Calculated properties

## SrCrO4 [P2_1/c, no. 14], at the r2SCAN geometry
G₀W₀@PBE results
calculated band gap: 5.0 eV
measured: band gap = 2.44 eV

## Mn3AlC [Pm-3m]
r²SCAN + SOC results
orbital moments (spins along c, Mn): 0.007 μB
orbital moments (spins along c, Al): -0.002 μB
orbital moments (spins along c, C): -0.003 μB
orbital moments (spins along a, Mn): 0.011 μB
orbital moments (spins along a, Al): -0.001 μB
orbital moments (spins along a, C): 0.000 μB

## Fe3(AsO4)2(O2)4 [P-1, no. 2]
r²SCAN+U results
bulk over shear modulus: 1.61
longitudinal sound speed: 4.52 km/s
transverse sound speed: 2.64 km/s
mean sound speed: 2.92 km/s
Debye temperature: 377 K
minimum lattice thermal conductivity: 1.0 W/(m K)

## monoclinic V2O5 (001) deposited on rhombohedral CrGeTe3 (0001)
r²SCAN+rVV10 with HSE06 band edges results
valence offset (film less substrate): -2.62 eV
conduction offset (film less substrate): -0.34 eV

## La8IrPd2 [C2/m, no. 12]
r2SCAN results
field gradient Vzz (Ir): -14.4 ×10²¹ V/m²
field gradient's asymmetry (Ir): 0.44
quadrupole coupling size (Ir): 284 MHz
highest NQR line (Ir): 146 MHz

## Ti3GeO8 [C222, no. 21]
r2SCAN results
rms displacement at 298 K (O, a): 0.081 Å
rms displacement at 298 K (O, b): 0.068 Å
rms displacement at 298 K (O, c): 0.081 Å

## La2MgIrO6 [R-3, no. 148]
r2SCAN results
sizes of spin moments (with spin-orbit coupling, Ir): 0.06 μB
net spin moment (with spin-orbit coupling): 0.13 μB per formula unit

## Mg2HgZnS4 [I-42m, no. 121], point defect Mn_Mg
r²SCAN with HSE06 band edges results
transition level above valence band (+2/+1): 0.08 eV
transition level above valence band (+1/0): 0.53 eV

## V3Mn2Ru [P4/mmm, no. 123]
r²SCAN + SOC results
magnetic anisotropy constant: 0.27 MJ/m³
magnetic anisotropy energy: 0.027 meV per magnetic atom

## CaIrSi3 [I4mm, no. 107]
r2SCAN results
quadrupole coupling size (Ir): 163 MHz
highest NQR line (Ir): 81.4 MHz

## Li2FeGaO4 [P2/m, no. 10]
r²SCAN + SOC results
magnetic anisotropy constant: 0.22 MJ/m³
magnetic anisotropy energy: 0.10 meV per magnetic atom

## AgAlSeS [Cc, no. 9]
r2SCAN results
hole polaron mass: 1.1 m_e

## AgCuGa2O4 [P-6m2, no. 187], point defect Mg_Ga, in the growth regime where the defect forms most readily
r²SCAN with HSE06 band edges results
remark: further charges may be stable
formation energy with Fermi level in mid gap: 0.34 eV

## CsIrP4O12 [P2_1, no. 4]
r2SCAN results
field gradient Vzz (Ir): -4.03 ×10²¹ V/m²
field gradient's asymmetry (Ir): 0.17

## AuIn2Se [Cmc21], 197Au Mössbauer spectrum
r²SCAN+rVV10 results
quadrupole splitting (Au): 1.95 mm/s
field gradient Vzz (Au): 18.1 ×10²¹ V/m²
field gradient's asymmetry (Au): 0.29

## Cu2AlBSe4 [I-4, no. 82], electron transport
HSE06 + SOC results
Seebeck coefficient at 300 K (doping 1e+18 per cm³): -396 μV/K
Seebeck coefficient at 300 K (doping 1e+19 per cm³): -213 μV/K
Seebeck coefficient at 300 K (doping 1e+20 per cm³): -85 μV/K
Seebeck coefficient at 300 K (doping 1e+21 per cm³): -51 μV/K

## film of Yb3Si5 on 6H-SiC (000-1)
r2SCAN results
interface energy: 1.77 J/m²

## SrYAuSe3 [C2/m, no. 12], recoil-free γ-ray resonance absorption by gold-197
r²SCAN+rVV10 results
quadrupole splitting (Au): 1.30 mm/s
field gradient Vzz (Au): 12.2 ×10²¹ V/m²
field gradient's asymmetry (Au): 0.21

## P-62m TaN(10-10) on I-42m Cu2CdGeSe4(103)
r²SCAN+rVV10 results
remark: this method failed a lab check: work of separation
work of separation: 2.12 J/m²

## Ni3PdSi4 [P2_1/m, no. 11], neutral point defect v_Pd, under palladium-rich conditions
r2SCAN results
remark: ends as Ni on Pd's site beside a vacancy of Ni
change of net moment: 0.0 μB

## NaBaAuSnS4 [I-4, no. 82], recoil-free γ-ray resonance absorption by gold-197
r²SCAN+rVV10 results
quadrupole splitting (Au): 3.30 mm/s
field gradient Vzz (Au): 31.1 ×10²¹ V/m²
field gradient's asymmetry (Au): 0.00

## NiCrSe4 [C2/m]
r²SCAN + SOC results
orbital moments (spins along [302], Cr): -0.010 μB
orbital moments (spins along b, Cr): -0.016 μB

## Ti0.8Al0.2O1.9 deposited on 4H-SiC
r2SCAN results
remark: a learned potential made the glass
insulator density: 3.165 g/cm³
insulator's optical permittivity: 4.156

## MgIr2In2 [Immm, no. 71]
r2SCAN results
field gradient Vzz (Ir): -27.6 ×10²¹ V/m²
field gradient's asymmetry (Ir): 0.22

## SrNb2O6 [P21/c], interstitial O, in the growth that favours it most
r²SCAN with HSE06 band edges results
formation energy with Fermi level at valence band top (charge +3): -1.06 eV
formation energy with Fermi level at valence band top (charge +2): -0.12 eV

## θ-Al2O3, vacancy-assisted diffusion of substitutional S on O sites, charge state 0
r2SCAN results
remark: only the highest hops were relaxed with spin polarisation
migration barrier (at least along [0 1 0]): 4.04 eV

## rhombohedral YOF [R-3m, no. 166]
r²SCAN with HSE06 band edges results
n type limit below conduction band: 0.80 eV

## HoPaSe4 [C2/m, no. 12]
r²SCAN+rVV10 results
remark: 4f levels left out
formation energy with spin-orbit coupling: -1.774 eV/atom

## InTi2F8 [Immm, no. 71]
r2SCAN results
mean field temperature: 172 K

## Ca2HgBr6 [C2/m]
r²SCAN+rVV10 results
quadrupole coupling size (Hg): 26.8 MHz
highest NQR line (Hg): 13.6 MHz

## MgTi2O2(PO4)2 [P2_1/c, no. 14], vanadium replacing Mg
r²SCAN with HSE06 band edges results
remark: further charges may be stable
emission width at 300 K (electron capture at charge +2): 0.68 eV

## HfO2 [Pca21], Sc on Hf's site, in the growth that favours it most
r²SCAN with HSE06 band edges results
formation energy with Fermi level in mid gap: -0.51 eV